## CaPdAgSi2 (I-4m2)
WC results
ΔH_f: -0.57 eV/atom

## hexagonal MnFeGe, under uniaxial strain of +3% in the [1-100] direction
PBEsol results
net spin moment: 0.91 μB/atom